Q: What does HSE06 on r2SCAN geometries give for a Zn atom (bonded to 3 O at 1.90 to 1.92 Å) in am-InGaZnO$_4$ (defect-free, quenched sample 8) (remark: such values missed their lab check; a learned potential made the glass)?
A: The QCC C_Q for Zn-67 is 55.0 MHz.